[DFT (PBEsol)] Pu2Ir3Rh3B4 in P6/mmm: electronic density of states near the Fermi level (within about 0.4 eV) = 1.062 states/eV per atom, spin polarisation near the Fermi level = 74.47 %, maximum atom-resolved spin moment = 4.827 Bohr magnetons
[r²SCAN+D3(BJ)] α-HGaO2(010) surface in Pnma, thickness t = 5.9 Å: IP = 7.64 eV
[DFT (r2SCAN)] Cs2Li2TiO4 in P-1, As substituting for O (site 2 of 4), 1 in 16: substitution energy E_sub = 5.13 eV
[LDA+U] TiSiO4 in Pmmm: hole effective mass (harmonic mean over directions) = 1.795 mₑ
[DFT (PBEsol)] Pt3Ag2, (0001)-oriented film, around 12 angstroms thick, outermost platinum swapped out for copper: average nearest-neighbour interatomic distance = 2.669 Å, geometric thickness (center to center of the outermost atoms) = 8.976 Å, dNN between a substituted site and the rest of the film = 2.648 Å
[PET-OMAD-S (machine-learned potential)] TiVW(100) surface in P4/nmm, thickness t = 7.7 Å: E_surf = 2.65 J m⁻²
[DFT (r2SCAN)] Sr2Pd6Ga in C2/m: ρ = 8.519 g/cm^3, average nearest-neighbour interatomic distance = 2.634 Å, cell parameter a = 9.975 Å, unit-cell parameter b = 5.788 Å, length of lattice vector c = 6.180 Å, conventional-cell β = 105.1 deg
[hybrid DFT (HSE06)] ZnCdGaNO2 in P2_1: average distance between Zn and its 4 nearest neighbours = 2.014 Å, average distance between Cd and its 4 nearest neighbours = 2.238 Å
[PET-OMat-S (machine-learned potential)] BaCuZn2 in R3m: shear modulus (VRH average) = 13.48 GPa, E_Hill = 36.33 GPa, C11 = 82.89 GPa, C12 = 36.52 GPa, C13 = 16.50 GPa, C33 = 61.73 GPa
[r²SCAN+D3(BJ)] BiBr3 in P21/c, sheet, 2 layers: cleavage energy = 0.17 J m⁻²
[r²SCAN+rVV10] Pb3Sn3S2Se4(10-10) surface in P-3m1, thickness t = 7.3 Å: IP = 5.08 eV
[hybrid DFT (HSE06)] W2MoSe2Te4 in P-6m2, neutral native tungsten interstitial, supercell size: 36 atoms (remark: doubtful: the moment doesn't fit the electron count, so bands are partly filled on this k-mesh): calculated E_LUMO − E_HOMO = 0.000 eV, total spin moment per cell = 1 Bohr magnetons, maximum atom-resolved spin moment = 0.202 Bohr magnetons
[vdW-DF-C09] KAu3Sn3(100) surface in Pmmn, thickness t = 7.0 Å (remark: doubtful: the k-mesh, or the interpolation on it, may be too coarse): electronic density of states near the Fermi level (within about 0.2 eV) = 0.346 states/eV per atom
[DFT (r2SCAN)] LaTeO4F in C2/m, neutral missing oxygen atom (site 3 of 3), supercell size: 28 atoms: calculated widest gap in the density of states around EF = 3.014 eV, calculated E_LUMO − E_HOMO = 3.014 eV
[RS-DDH] BaN3Br in P21/m: optical transition energy (median) = 10.05 eV
[r²SCAN+SOC] Sc4TiN4 in I4/m, tungsten-for-scandium substitution, 1 out of 16: electronic density of states near the Fermi level (within about 0.4 eV) = 0.403 states/eV per atom